compound, symmetry, case, theory, remark, result
alpha-quartz silicon dioxide, -, sheared by +2.4% between the [11-20] and [0001] axes, MACE-MPA-0 (machine-learned potential), -, energy relative to the unstrained cell 1.261 meV/atom; shear stress 1.248 GPa
Co4FeMn3, I4/mmm, -, DFT (PBEsol), doubtful, density of states within about 0.4 eV of the Fermi level 1.004 states/eV per atom; shear modulus (Hill average) 155.4 GPa; Young's modulus (Hill average) 377.1 GPa; highest zone-centre vibration of the computed cell 297.8 cm⁻¹; largest spin moment on one atom 2.241 μB; Poisson's ratio (Hill average) 0.213
Co2IrRuSi4, Pmmm, at p = 15 GPa, PBEsol+DMFT, -, largest lasting moment of a d shell in the paramagnet 0.133 μB; largest instantaneous moment of a d shell 1.366 μB; mass enhancement of the quasiparticles 1.165
Al4As3Ga2N3, P3m1, -, HSE06 hybrid DFT, doubtful: it includes the strain energy of another functional's geometry, formation energy -0.43 eV per atom